* LaAl(BO₃)₂ (R3̄): HSE06 enthalpy of formation -3.03 eV/atom
* Th₃Zr₂Pt₅Sn₅ (C2): HSE06 calculated minimum direct band gap 1.30 eV
* CrVO₃ (R3̄): r2SCAN+rVV10 mass density 5.15 g/cm^3, decomposition energy (negative if stable) 1 meV atom⁻¹, cohesive energy (E_coh) 6.04 eV/atom
* orthorhombic LaScO3 (Pnma): r2SCAN+U mass density 5.78 g/cm^3; vs measured: density = 5.786 g/cm³ (perovskite, from unit-cell volume)
* NaSnCl₃ (sodium trichlorostannate) (Imm2): r2SCAN+rVV10 enthalpy of formation -1.53 eV/atom
* Ba₂HfZrTe₆ (Pmc2₁): r2SCAN+rVV10 average volume per atom 33.4 Å³ per atom
* BaBePH (P3m1): HSE06 calculated minimum direct band gap 2.77 eV
* La₂MoO₆ (I4̄2m): PBE enthalpy of formation -2.89 eV/atom